Simulation summary

Formula & Space group & Method & Remark & Enthalpy of formation [eV/atom] \\
\hline
1T-TaTe2 & P-3m1 & PET-MAD-S 1.6 (machine-learned potential) & doubtful: it includes the strain energy of another functional's geometry & -0.40 \\